DFT results

formula	functional	remark	ΔG_ads (harmonic approximation, 200 °C, 10 Pa) [eV]	ΔG_ads (harmonic approximation, 300 °C, 10 Pa) [eV]	ΔG_ads (harmonic approximation, 400 °C, 10 Pa) [eV]
SiCl3N(C(CH3)(NCH(CH3)2))(CH(CH3)2) on the Co/Si-terminated CoSi(100) surface	r2SCAN+rVV10//rev-vdW-DF2	the same calculation in rev-vdW-DF2 missed its lab check on binding energies; a lower, chelated state may have been missed; the slab's lower magnetic state isn't used	0.30	0.60	0.89
Al(C2H5)2I* on Al/Sc-terminated Al3Sc(111)	rev-vdW-DF2	this method missed its lab check on binding energies; an adsorbate has partly split; some starts fell apart, so it may be short-lived	-0.61	-0.33	-0.05
SiBr2Cl2 adsorbate on a Mo/Si-terminated (110) slab of tetragonal MoSi2	optB88-vdW//rev-vdW-DF2	the same calculation in rev-vdW-DF2 missed its lab check on binding energies	-1.01	-0.75	-0.50
HCN on tetragonal WSi2(112) with Si termination	optB88-vdW//rev-vdW-DF2	the same calculation in rev-vdW-DF2 missed its lab check on binding energies; the surface itself rearranges	-0.23	0.04	0.31
Zn(ads) on Mo(110)	rev-vdW-DF2	this method missed its lab check on binding energies	-0.53	-0.34	-0.14
TaCl3* on Al-terminated Al3Ta(110)	r2SCAN+rVV10//rev-vdW-DF2	the same calculation in rev-vdW-DF2 missed its lab check on binding energies	-2.59	-2.33	-2.07
Al(CH3)Br2* on Al-terminated Al3Ti(110)	optB88-vdW//rev-vdW-DF2	the same calculation in rev-vdW-DF2 missed its lab check on binding energies	-0.53	-0.27	-0.01
Co(EtCp)2 adsorbed on Co(0001)	rev-vdW-DF2	this method missed its lab check on binding energies	-0.32	-0.01	0.30